Simulation summary

Formula	Space group	System	Theory	Heat of solution of Fe on Cu's site [eV]	Heat of solution of Fe on Cu's site at saturation [eV]	Change of volume by one atom of Fe on Cu's site [Å³]
CuGe3Y2	Fmmm	dilute Fe solute	DFT-PBEsol	0.23	0.56	1.1